| Crystal | System | Functional | Remark | Result |
|---|---|---|---|---|
| gas-phase ligand-exchange reaction Al(CH3)2Cl + Si2H6 → AlH(CH3)Cl + CH3SiH2SiH3 | - | CCSD(T)//ωB97X-D3(BJ) | not checked against measurements | Δ‡H at 298 K (singlet PES, referenced to separated reactants) 99.1 kJ mol⁻¹ |
| gas-phase ligand-exchange reaction WCl5 + Zn(C2H5)2 → W(C2H5)Cl4 + Zn(C2H5)Cl | - | PW6B95-D3(BJ)//ωB97X-D3(BJ) | not checked against measurements; strong spin-orbit coupling is left out | activation enthalpy at 298 K relative to the separated reactants on the doublet surface -28.9 kJ mol⁻¹ |
| gas-phase reaction SiH2Br2 + H2O → SiH2Br(OH) + HBr | - | r2SCAN-D4//PBE0-D3(BJ) | not checked against measurements; the barrier from the reactants' complex may be much higher | single-step enthalpy barrier at 298 K from separated reactants 35.8 kJ mol⁻¹ |
| formation of Ni(CH3N(CH3)CH2CH(CH2)O)(dmap) and H2 from Ni(dmap)2 and atomic hydrogen by gas-phase abstraction | dmap: 1-dimethylamino-2-propoxide | PBE0-D3(BJ)//ωB97X-D3(BJ) | the same calculation in ωB97M-V missed its lab check on activation energies; spin-contaminated | activation enthalpy at 298 K relative to the separated reactants on the doublet surface 25.0 kJ mol⁻¹ |
| the gas-phase reaction Si(CH3)3(OH) → Si(CH3)2(O) + CH4 | - | ωB97M(2)//PBE0-D3(BJ) | the same calculation in ωB97M-V missed its lab check on main-group barriers | Eyring activation enthalpy at 298 K (single step) 262.6 kJ mol⁻¹ |
| the gas-phase reaction AsH2(tBu) + HF → AsH2F + isobutane | - | ωB97M-V//PBE0-D3(BJ) | not checked against measurements; the barrier from the reactants' complex may be much higher | single-step enthalpy barrier at 298 K from separated reactants 225.7 kJ mol⁻¹; activation Gibbs energy ΔG‡ at 298 K and 1 bar for a single step, with separated reactants as the zero of energy 266 kJ mol⁻¹; activation Gibbs energy ΔG‡ at 500 K and 1 bar for a single step, with separated reactants as the zero of energy 295 kJ mol⁻¹; activation Gibbs energy ΔG‡ at 700 K and 1 bar for a single step, with separated reactants as the zero of energy 323 kJ mol⁻¹ |
| gas-phase reaction SiH2(CH3)2 → SiHCH3 + CH4 | - | r2SCAN+rVV10//PBE0-D3(BJ) | the same calculation in ωB97M-V missed its lab check on main-group barriers | Eyring activation enthalpy at 298 K (single step) 292.3 kJ mol⁻¹ |
| gas-phase reaction SbBr3 + HF → SbFBr2 + HBr | - | ωB97M(2)//PBE0-D3(BJ) | not checked against measurements; the barrier from the reactants' complex may be much higher | single-step enthalpy barrier at 298 K from separated reactants 64.4 kJ mol⁻¹ |